Computed values

[DFT-r2SCAN] monoclinic ZrO2(010) between TiN(001) electrodes with 5.5 more O per nm², Zr atom (bonded to 6 O at 2.04 to 2.26 Å and 1 F at 2.21 Å; bonded to the added F; 3.4 Å into the monoclinic ZrO2(010) from the electrode's outer plane) at interstitial F (2.1 Å into the monoclinic ZrO2(010) from the electrode's outer plane) in a stack (remark: one small model of the interface; includes a wider rearrangement of the stack): ground-state net Bader charge on the zirconium atom = 2.69 e, on-site electron population difference, core-hole state minus ground state, in bands within ~1 eV of E_F = 0.45
[DFT-r2SCAN] PtAl2 (Fm-3m), Zr on Pt's site: QTAIM atomic charge q(Zr) = 0.58 e, Zr magnetic moment = 0 Bohr magnetons, V_rel = 9.8 Å³, closest Zr-Al contact = 2.71 angstrom, closest Zr-Pt contact = 3.48 angstrom
[DFT-r2SCAN] A-type lanthanum sesquioxide, aluminum–zirconium complex (AlLa–ZrLa), charge -1, atom: Zr with 5 O at 2.06 to 2.38 Å and 1 Al at 3.17 Å, part of the defect: net Bader charge on Zr in the ground state = 1.88 e
[DFT-r2SCAN] orthorhombic Hf0.5Zr0.5O2 between TiN(111) electrodes with 5.6 more O per nm², Zr atom (bonded to 6 O at 2.08 to 2.40 Å and 1 N at 2.10 Å; bonded to the added N; 2.7 Å into the orthorhombic Hf0.5Zr0.5O2 from the electrode's outer plane that the polarization points away from) at N on O's site (1.3 Å outside the electrode's outer plane that the polarization points away from) in a stack (remark: one small model of the interface; the oxide has a head-to-head domain wall): ground-state net Bader charge on the zirconium atom = 2.58 e, on-site electron population difference, core-hole state minus ground state, in bands within ~1 eV of E_F = 0.91
[r2SCAN on r2SCAN+rVV10 geometries] hydroxylated monoclinic ZrO2(-111) surface (4.5 bridging OH/nm²), surface Zr atom (bonded to 6 O, and to Cl of the adsorbate; 1.6 Å below the adsorbate-free surface's top heavy atom) beside the adsorbed product of the step O-H* + SiH2Cl2 → O-SiH2Cl* + HCl, at a coverage of 0.75/nm² (remark: the product may have lower forms): net Bader charge of the zirconium atom in the ground state = 2.64 e, Bader charge of Zr with the core hole (hole charge included) = 2.69 e
[DFT-r2SCAN] hexagonal titanium diboride (P6/mmm), vacancy-mediated migration of zirconium, occupying the Ti lattice site, associated with a missing Ti atom: Bader charge on Zr at the saddle point = 1.64 e, local magnetic moment on Zr in the transition state = 0 Bohr magnetons, V_rel (saddle point) = 8.3 Å³, closest Zr-B contact in the saddle-point configuration = 2.18 angstrom, closest Zr-Ti contact in the saddle-point configuration = 2.72 angstrom